| crystal | symmetry | system | method | remark | result | expt. |
|---|---|---|---|---|---|---|
| rock salt YS | - | - | r2SCAN+rVV10 | - | ΔE$_{f}$ -2.3 eV/atom | - |
| Ag2GaBO4 | I-4 | - | r²SCAN | - | G 34 GPa; elastic modulus 94 GPa | - |
| B33 HfPt | Cmcm | (010) surface plane | r2SCAN+rVV10 | - | work function 4.2 eV | - |
| WNiP | P-62m | (11-21) surface plane, NSP calculation | r²SCAN | - | surface energy 1.7 J/m2 | - |
| In$_{2}$SeS$_{2}$ | I4$_{1}$md | - | r2SCAN+rVV10 | - | ΔE$_{f}$ -0.7 eV/atom | - |
| Nd$_{3}$SbTe$_{2}$ | Immm | - | r2SCAN+rVV10 | 4f moments left out | total magnetic moment per atom 0.0 μB per atom | - |
| Sr$_{2}$GeO$_{4}$ | P2$_{1}$/c | - | r2SCANh | - | ΔE$_{f}$ -2.8 eV/atom | - |
| LiIn$_{3}$As$_{2}$S$_{2}$ | P-4m2 | H$_{\mathrm{i}}$ defect | a hydrogen-like model (on r2SCAN's band mass) | a hydrogen-like estimate | donor depth below E$_{c}$ 0.01 eV; depth ΔE of the deepest defect level from the closer of E$_{c}$ and E$_{v}$ 0.01 eV | - |
| AlB2-type CrB$_{2}$ | P6/mmm | (11-22) surface plane | r²SCAN | - | work function 4.9 eV | CrB2 (P6/mmm): work function 3.18 eV (extrapolated to 0 K from linear high-temperature dependence) |
| Ba$_{4}$Pd$_{3}$Cu | Pmm2 | - | r²SCAN | - | V/N 31 Å3/atom | - |
| Sr$_{4}$Al$_{6}$MoO$_{16}$ | I-4m2 | - | r²SCAN | - | ΔE$_{f}$ -3.2 eV/atom | - |
| Sr$_{2}$BeO$_{3}$ | C2/c | - | HSE | - | calculated energy band gap 5.2 eV | - |